Calculated properties

Crystal; Symmetry; Case; Theory; Calculated electronic band gap [eV]
monoclinic SnGeSeTe; Pm; at 1 GPa; GW (G₀W₀@PBE); 0.27